Simulation summary

Crystal & Symmetry & Method & Average electron effective mass [m0] \\
\hline
LiCaAlN2 & #14 & r2SCAN & 0.73 \\